First-principles data

We ran DFT (r2SCAN) on Fr3K2AgSb2 (R-3m) and found that its unit cell dimension a is 6.350 Å, its lattice parameter c is 29.78 Å, its density ρ is 5.262 g/cc, its mean nearest-neighbour distance is 3.374 Å and its mean nearest-neighbour (NN) separation for antimony is 2.708 Å.